First-principles data

Q: What does DFT (r2SCAN) give for B on Si's site next to interstitial Fe in diamond cubic Si (space group Fd-3m) (charge 0, C3v symmetry, local vibrational mode: the highest of 2 found about its light atoms) (remark: further local modes may be missing)?
A: The ω_harm is 646 cm^-1, the harmonic frequency calculated in the 64-atom host supercell with one k-point is 642 cm^-1, the harmonic LVM frequency for ¹⁰B instead of ¹¹B at the defect B site is 673 cm^-1 and the harmonic frequency with one ²⁸Si atom 2.08 Å from the defect's B replaced by ³⁰Si is 643 cm^-1.

Task: estimate the r²SCAN+rVV10 result for the band of the Hf-O stretch of O bonded to C and Hf (2 modes per cell) at the reacting site after the step O-H* + Hf(OMe)4 → O-Hf(OMe)3* + MeOH on (101) surface of α-cristobalite SiO2 with 4.9 Q³ silanols/nm² (simulation cell of 1.6 nm²) (remark: such values missed their lab check in r2SCAN+rVV10; the product may have lower forms; less sure, as it couples to atoms that were held).
Answer: harmonic vibrational frequency (intensity-weighted average) 489 cm^-1 and harmonic frequency ω of the deuterated analog (D for H) 469 cm^-1